DFT results

* Pr11Ni4In9(100) surface (No. 65), 2 Pr termination above Pr: r2SCAN surface energy 1.09 J/m²
* Nb2C (Pnma), (101) surface, ending in Nb over Nb and Nb: r2SCAN surface energy 2.89 J/m²
* BiIrO4(100) surface (No. 14), O termination above Bi: r2SCAN surface energy 0.49 J/m²
* CaMg2Au(001) surface (No. 63), Mg termination above CaAu: r2SCAN surface energy 0.86 J/m²
* rubidium vanadyl phosphate(100) surface (No. 19), O termination above 2 O: r2SCAN+U surface energy 0.47 J/m²
* SmPdAl(001) surface (No. 62), Sm termination above Pd: r2SCAN surface energy 1.44 J/m²
* LaPdAs2(110) surface (No. 63), La termination above As: r2SCAN surface energy 0.89 J/m²
* Sr10Al4Si6O (Immm), (100) surface, ending in Sr10Al4Si6O over Sr10Al4Si6O: r2SCAN surface energy 0.89 J/m²
* Cs3AlP2(10-1) surface (No. 14), Cs termination above Cs and 2 Cs: r2SCAN+rVV10 surface energy 0.29 J/m²
* Cr3GaC (Pm-3m), (111) surface, ending in half a plane of C over Cr3Ga: r2SCAN surface energy 2.17 J/m²
* KAl2Br7(10-1) surface (No. 14), a half-occupied layer of Br termination above Br, a half-occupied layer of Br and AlBr: r2SCAN+rVV10 surface energy 0.14 J/m²
* ScZr5N4(100) surface (No. 12), Zr2N termination above ScZrN2: r2SCAN surface energy 1.53 J/m²